monoclinic hafnia (space group P21/c), H_i-Ta_Hf complex, charge +1, spin 1/2, about C1 symmetry, nucleus: Ta with 7 O at 2.06 to 2.19 Å and 1 H at 2.35 Å, part of the defect and with the most spin by r²SCAN on HSE06 geometries (remark: this charge is never the stable one) -> atomic spin population (Voronoi partitioning) 0.651 electrons